DFT results

HfV$_{6}$Ge$_{6}$ (P6/mmm) / PET-MAD-S 1.6 (machine-learned potential) / frequency of the lowest Γ-point optical mode (negative values denote imaginary frequencies) 102.2 cm⁻¹
PdAgS4 (P2/c), neutral Pd vacancy, 24-atom cell, from the pure elements / PET-OMAD-S (machine-learned potential) (remark: doubtful: the cell's symmetry or starting geometry may have kept it from a lower structure) / formation energy E$_{f}$ 2.29 eV
Cu$_{2}$InSeS$_{2}$ (Cc), arsenic replacing selenium (AsSe), 1 of 6 replaced / r²SCAN / DOS within ~0.4 eV of E$_{F}$ 0.460 states/eV per atom
Zr$_{2}$Nb$_{9}$ (C2/m) / optB88-vdW / DOS within ~0.4 eV of E$_{F}$ 1.353 states/eV per atom
PtB (I4/mmm), (100) surface, 7.6 Å slab / HISS+SOC / computed bandgap 0.00 eV
RhPtGe (F-43m), nickel replacing rhodium (NiRh), 1 of 8 replaced / r2SCAN-L (remark: doubtful: it includes the strain energy of another functional's geometry) / substitutional energy 0.46 eV
CdGa$_{4}$O$_{7}$ (C2/c) / GFN1-xTB (tight binding) / G$_{H}$ 24.95 GPa / Young's modulus (Voigt–Reuss–Hill average) 63.69 GPa / VRH Poisson's ratio 0.276
Rh$_{5}$Cu (P4/mmm), (110) surface, 3.8 Å slab / LDA / work function Φ 5.50 eV
SrAu$_{4}$ZnIn (I-4m2), (100) surface, 7.1 Å slab / HISS (remark: doubtful: it includes the strain energy of another functional's geometry) / specific surface energy 0.82 J/m2
InAlAsSb (Pmmn), (100) surface, 17.5 Å film / HISS / computed bandgap 0.00 eV
tetragonal CsAgCl$_{2}$, (100) surface, 5.0 Å slab / HSE06 / ionisation energy 6.63 eV
Ti$_{2}$AlC MAX phase, zinc replacing titanium (ZnTi), 1 of 16 replaced / r²SCAN / DOS within ~0.4 eV of E$_{F}$ 0.433 states/eV per atom
Ag$_{5}$Hg$_{4}$P$_{8}$Cl$_{5}$ (C2/m), neutral silver vacancy (VAg) (3-fold site), vs. pure elements, 44 atoms/cell / HSE06 (remark: doubtful: it includes the strain energy of another functional's geometry) / formation energy E$_{f}$ 1.77 eV
Ru2PtCuAl2 (P4/mmm), (110) surface, 8.5 Å film / PBEsol / work function Φ 4.83 eV
SrAu$_{10}$Zn$_{2}$ (P-1), neutral native gold interstitial ($\mathrm{Au_{i}}$), vs. pure elements, 26 atoms/cell / SOGGA11 (remark: doubtful: it includes the strain energy of another functional's geometry) / formation energy E$_{f}$ 1.43 eV
CaYCu2Ga4 (Amm2), (110) surface, 7.1 Å film / PBEsol (remark: doubtful) / DOS within ~0.2 eV of E$_{F}$ 0.385 states/eV per atom
Y$_{2}$NiAl$_{8}$ (P4/mmm), neutral nickel on the aluminum site (NiAl) (site 3 of 3), vs. pure elements, 33 atoms/cell / r²SCAN / formation energy E$_{f}$ 0.44 eV
CsCaMnCl$_{6}$ (C2), (100) surface, 6.9 Å slab / HSE12 / largest local magnetic moment (spin contribution) 3.820 Bohr magnetons
ordered Cd$_{0.25}$Zn$_{0.75}$S (Cm), (010) surface, 9.6 Å slab / PBEsol / ionisation energy 6.07 eV
HfSiC$_{2}$ (Pmc2$_{1}$), (010) surface, 18.6 Å slab / PBEsol / E$_{vac}$ − E$_{CBM}$ 3.52 eV
Pb4SnSTe4 (Cm), As substituting for Te (site 4 of 4), 1 in 12 / vdW-DF2 / substitutional energy 1.34 eV
Hf$_{2}$TaPt$_{9}$ (P4/mmm), neutral hafnium vacancy (VHf), vs. pure elements, 24 atoms/cell / HSE06 (remark: doubtful: it includes the strain energy of another functional's geometry) / formation energy E$_{f}$ 3.45 eV
CoTeI (Pmmn), sheet, 2 layers / HSE06 / DOS within ~0.2 eV of E$_{F}$ 0.221 states/eV per atom
La$_{3}$Al$_{4}$Ge$_{2}$ (C2/m), bismuth replacing germanium (BiGe), 1 of 6 replaced / PET-OMAD-S (machine-learned potential) / substitutional energy 0.75 eV
MgAc$_{2}$NiO$_{6}$ (Fm-3m), nitrogen replacing oxygen (NO), 1 of 24 replaced / HSE06 / M$_{tot}$ per cell 1 Bohr magnetons / largest local magnetic moment (spin contribution) 0.701 Bohr magnetons
ordered MgS$_{0.25}$Te$_{0.75}$ (Pmm2), arsenic replacing sulfur (AsS), 1 of 4 replaced / HSE06 (remark: doubtful: it includes the strain energy of another functional's geometry) / substitutional energy 2.82 eV
Pd9CuSn2 (P4/mmm) / optPBE-vdW / DOS within ~0.4 eV of E$_{F}$ 0.828 states/eV per atom
La$_{5}$Rh$_{2}$Au (Fmmm), neutral gold on the lanthanum site (AuLa) (site 1 of 3), 32 atoms/cell / PBEsol / DOS within ~0.4 eV of E$_{F}$ 0.971 states/eV per atom
BaBiS2F (P4/nmm), (100) surface, 10.3 Å film / vdW-DF3-opt1 / E$_{vac}$ − E$_{CBM}$ 4.61 eV
beta-InSe (P63/mmc), Mo substituting for In, 1 in 16 / r2SCAN+D3(BJ) / M$_{tot}$ per cell 3 Bohr magnetons / largest local magnetic moment (spin contribution) 2.083 Bohr magnetons
triclinic RuP$_{4}$ / r2SCAN+rVV10 (remark: doubtful: it includes the strain energy of another functional's geometry) / ΔH$_{f}$ -0.54 eV per atom
SrGaAlSe4 (No. 125) / HSE06 / ΔH$_{f}$ -1.32 eV per atom